At the optB88-vdW on rev-vdW-DF2 geometries level, an ordered monolayer of the thiol C11H24OS (R-SH → RS* + ½ H2, R = 11-hydroxyundecyl) on bare Cu(111) (5.21 molecules per nm², 2 per cell) (remark: not checked against measurements; noisy by about 0.05 eV) shows a work function of the uncoated surface of 5.09 eV.
At the optB88-vdW on rev-vdW-DF2 geometries level, an ordered monolayer of the thiol C12H26S (R-SH → RS* + ½ H2, R = dodecyl) on clean TiN(100) surface (coverage 3.2 molecules nm⁻², 2 per surface cell) (remark: not checked against measurements; noisy by about 0.05 eV) shows a work function of the uncoated surface of 3.19 eV.